Computed values

compound & space group & case & functional & remark & result \\
\hline
ScHfPt6 & P4/mmm & neutral hafnium-on-scandium antisite defect, supercell size: 32 atoms, reference: pure elements & r2SCAN+SOC & doubtful: it includes the strain energy of another functional's geometry & ΔEf -0.1 eV \\
Zn5Cd3S2Se4Te2 & Cm & - & Stillinger-Weber (force field) & - & V/N 25 A^3/atom \\
L12 ZrAl3 & Pm-3m & (111) surface, 4.7 Å film & TASK & doubtful & DOS within ~0.2 eV of EF 0.387 states/eV per atom \\
Pd9PtAl4 & P1 & pair in the middle configuration & hybrid DFT (HSE06) & doubtful: it includes the strain energy of another functional's geometry & defect pairing energy (negative when pairing is favourable) 0.024 eV \\
HfTiGe & I4/mmm & - & DFT (PBEsol) & - & incompressibility 141 GPa \\
TiPdNiAl (110) & F-43m & film thickness 10.6 Å & DFT (PBEsol) & - & DOS within ~0.2 eV of EF 0.774 states/eV per atom \\
Y2Pt2Sn & P4/mbm & Ag substituting for Pt, 1 in 12 & optB88-vdW & - & DOS within ~0.4 eV of EF 0.512 states/eV per atom \\
SiC (silicon carbide) & - & substitutional phosphorus on the silicon site in a sheet, 6.25% P doping & hybrid DFT (HSE06) & - & valence band maximum below the vacuum level 3.3 eV \\
CaAuBiSe3 & P21/m & (001) surface, 9.5 Å film & PET-OMat-S (machine-learned potential) & - & γ_surf 0.2 J/m2 \\
Sn3Si4C3 & P1 & neutral missing silicon atom (site 3 of 4), calculated in a cell of 30 atoms & hybrid DFT (HSE06) & doubtful: a label or description may not fit the structure that was computed & DOS within ~0.4 eV of EF 0.173 states/eV per atom \\
BiCrO3 & Pnma & Sb substituting for Bi, 1 in 8 & r2SCAN+rVV10 & not the ground state & net magnetic moment of the simulation cell (spin only) 24 Bohr magnetons; maximum atom-resolved spin moment 2.555 Bohr magnetons \\
Ta3S5 & P1 & substitutional chlorine on the sulfur site (site 7 of 10), sublattice concentration 1/20 & hybrid DFT (HSE06) & doubtful: it includes the strain energy of another functional's geometry & substitution energy 0.6 eV \\